Computed values

Compound & Case & Method & Remark & Net Ir growth per cycle (100 °C) [atoms/nm²] \\
\hline
thermal ALD of Ir on Ir(111) from Ir(acac)(CO)2, then chd & doses: 10 Pa for 2 s then 100 Pa for 10 s, with 5 s purges, acac: acetylacetonate, chd: 1,3-cyclohexadiene & a mean-field microkinetic model on optB88-vdW//rev-vdW-DF2 (worse than guessing on published processes) & this model missed its lab check; the model has no sink for the precursor's carbon, so any that stays limits growth; no growth of Ir, with solid C favoured; that may be false, as this functional puts deposition too far uphill & 0.028 \\